Calculated properties

- Tl₂HgSiTe₄(001) [I4̄2m, no. 121], 14.0 Å film: r2SCAN calculated bandgap energy 0.0 eV
- indium aluminum arsenide (In₃AlAs₄) [Fmm2, no. 42]: r2SCAN calculated bandgap energy 0.7 eV
- intermetallic MoPt₄(110) [I4/mmm, no. 139], 3.9 Å film: v2-sregTM calculated bandgap energy 0.0 eV
- LaRhNP(100) [P4/nmm, no. 129], 3.9 Å film: HSE06 calculated bandgap energy 0.4 eV
- intermetallic Sc₂Zn₃Al(101̄0) [P6₃/mmc, no. 194], 4.5 Å film: HSE06 calculated bandgap energy 0.0 eV
- BaCa2MgSi2O8 [P-3]: optPBE-vdW calculated bandgap energy 5.2 eV
- Zn₃SSe₂ [I4̄m2, no. 119]: HLE16 calculated bandgap energy 2.8 eV
- scandium zirconium tin carbide (ScZrSnC) [P6₃mc, no. 186], (112̄0) face, 8.3 Å film: PBEsol calculated bandgap energy 0.0 eV